We ran ωB97M-V/SMD//B3LYP-D4 on the aqueous cleavage of the Ge-Sn bond of Ge(OH)3-SnH3 (a cluster model of GeSn) by OH⁻ (3 further explicit waters, etchant at 1 mol/L, associative path) (remark: this method missed its lab check) and found that its E_elec(RC) rel. to isolated reactants is -66.7 kJ/mol, its electronic energy of TS1 (Ge–O bond formation) relative to the isolated reactants is -44.9 kJ/mol, its relative electronic energy of the first intermediate (adduct, separated reactants = 0) is -70.1 kJ/mol, its ΔE(TS2, Ge–Sn cleavage) relative to separated reactants is -27.1 kJ/mol, its electronic energy of the second intermediate (bond cleaved, new group on the central atom) relative to the separated reactants is -45.7 kJ/mol and its third-step (H transfer) transition-state electronic energy relative to the reactants at infinite separation is 11.6 kJ/mol.

When the aqueous cleavage of the Ge-Si bond of Ge(OH)2F-SiH3 (a cluster model of SiGe) by F⁻ (3 further explicit waters, etchant at 1 mol/L, associative path) is calculated with ωB97M-V/SMD//B3LYP-D4 (remark: this method missed its lab check), the E_elec(RC) rel. to isolated reactants is -55.0 kJ/mol, the electronic energy of TS1 (Ge–F bond formation) relative to the isolated reactants is -60.1 kJ/mol, the relative electronic energy of the first intermediate (adduct, separated reactants = 0) is -74.0 kJ/mol, the ΔE(TS2, Ge–Si cleavage) relative to separated reactants is 87.9 kJ/mol, the electronic energy of the second intermediate (bond cleaved, new group on the central atom) relative to the separated reactants is 86.4 kJ/mol and the third-step (H transfer) transition-state electronic energy relative to the reactants at infinite separation is 94.6 kJ/mol.

When the aqueous reaction SiF3-NHSiH3 + H3PO4 + H3O⁺ (Si–N cleavage, silicon nitride cluster model) (3 additional explicit water molecules, 1 M preassociated etchant, associative pathway) is calculated with ωB97M-V/SMD//B3LYP-D4 (remark: this method missed its lab check), the E_elec(RC) rel. to isolated reactants is -36.4 kJ/mol, the electronic energy of TS1 (Si–O bond formation) relative to the isolated reactants is -36.9 kJ/mol, the relative electronic energy of the first intermediate (adduct, separated reactants = 0) is -49.6 kJ/mol, the TS2 electronic energy (H transfer, vs. free reactants) is -32.9 kJ/mol, the electronic energy ΔE of intermediate 2 (adduct) referenced to the free reactants is -80.1 kJ/mol and the electronic energy of the third transition state relative to the separated reactants (Si-O forms and H transfer) is -64.6 kJ/mol.

When Ge-Si bond breaking by F⁻(aq) in SiGe modeled as a Ge(SiH3)(OH)2-SiH3 cluster (no further explicit waters, etchant at 1 mol/L, associative path) is calculated with ωB97M-V/SMD//B3LYP-D4 (remark: this method missed its lab check; with so few waters the separated reactants lie too high, so the etchant seems too reactive), the E_elec(RC) rel. to isolated reactants is -47.4 kJ/mol, the electronic energy of TS1 (Ge–F bond formation) relative to the isolated reactants is -41.8 kJ/mol, the relative electronic energy of the first intermediate (adduct, separated reactants = 0) is -62.2 kJ/mol, the ΔE(TS2, Ge–Si cleavage) relative to separated reactants is 19.0 kJ/mol, the electronic energy of the second intermediate (bond cleaved, new group on the central atom) relative to the separated reactants is 17.4 kJ/mol and the third-step (H transfer) transition-state electronic energy relative to the reactants at infinite separation is 40.3 kJ/mol.

We ran ωB97M-V/SMD//B3LYP-D4 on the aqueous cleavage of the Si-Si bond of SiH2(OH)-SiH2PH2 (a cluster model of phosphorus-doped silicon) by water (microsolvated by 3 additional waters, in pure water, direct adduct-free channel) (remark: this method missed its lab check) and found that its E_elec(RC) rel. to isolated reactants is -26.4 kJ/mol, its electronic energy of the first transition state relative to the separated reactants (Si-O forms, Si-Si breaks and H transfer) is 54.4 kJ/mol, its E_el(INT, bond broken, new group on the center) − E_el(separated reactants) is 30.9 kJ/mol, its TS2 electronic energy (H transfer, vs. free reactants) is 45.5 kJ/mol and its electronic energy of the post-reaction complex with respect to the separated reactants is -129.1 kJ/mol.

We ran ωB97M-V/SMD//B3LYP-D4 on the aqueous cleavage of the Si-N bond of Si(NH2)3-NHSiH3 (a cluster model of silicon nitride) by acetic acid (3 further explicit waters, etchant at 1 mol/L, associative path) (remark: this method missed its lab check) and found that its E_elec(RC) rel. to isolated reactants is -52.0 kJ/mol, its electronic energy of TS1 (Si–O bond formation and H transfer) relative to the separated reactants is -27.3 kJ/mol, its relative electronic energy of the first intermediate (adduct, separated reactants = 0) is -81.5 kJ/mol, its ΔE_elec of transition state TS2 (2-fold H transfer) vs. separated reactants is -49.7 kJ/mol, its electronic energy ΔE of intermediate 2 (adduct) referenced to the free reactants is -122.3 kJ/mol and its electronic energy of transition state 3, where the silicon–oxygen bond forms, relative to infinitely separated reactants is -70.3 kJ/mol.

When the Si–Si cleavage step involving two HF molecules in aqueous silicon etching (cluster model SiH(SiH3)2-SiH3) (3 additional explicit water molecules, 1 M preassociated etchant, associative pathway) is calculated with ωB97M-V/SMD//B3LYP-D4 (remark: this method missed its lab check), the E_elec(RC) rel. to isolated reactants is -21.9 kJ/mol, the electronic energy change from the isolated reactants to the first TS (silicon–fluorine bond formation and 2 hydrogen transfers) is 67.5 kJ/mol, the electronic energy of the adduct intermediate relative to the separated reactants is 51.1 kJ/mol, the electronic energy of the second transition state relative to the separated reactants (Si-Si breaks and H transfer) is 84.1 kJ/mol and the electronic energy of the post-reaction complex with respect to the separated reactants is -85.0 kJ/mol.

We ran ωB97M-V/SMD//B3LYP-D4 on the aqueous cleavage of the Si-Si bond of SiH-Si at a corner of a ten-atom cage cut from silicon and capped with H, as on a (111) face (a cluster model of silicon) by HF (with 3 extra explicit water molecules and 1 M etchant, via an associative route) (remark: this method missed its lab check) and found that its E_elec(RC) rel. to isolated reactants is -22.1 kJ/mol, its electronic energy change from the isolated reactants to the first TS (silicon–fluorine bond formation and 2 hydrogen transfers) is 34.8 kJ/mol, its electronic energy of the second transition state relative to the separated reactants (Si-Si breaks and H transfer) is 79.6 kJ/mol and its electronic energy of the post-reaction complex with respect to the separated reactants is -56.3 kJ/mol.